Computed values

HSE06 on r2SCAN geometries run on amorphous InGaZnO4, Zn atom (bonded to 4 O; 3.35 Å from the defect) at an O vacancy holding one H (charge +1; as H on metal; the missing O was bonded to 1 In and 2 Ga; nearest metals Ga at 1.9 Å, Ga at 2.1 Å, In at 2.3 Å, Zn at 2.8 Å and Zn at 3.1 Å) (remark: such values missed their lab check; a learned potential made the glass; includes a lasting rearrangement of the glass) finished: ⁶⁷Zn quadrupole coupling C_Q (eQV_zz/h) = 21.6 MHz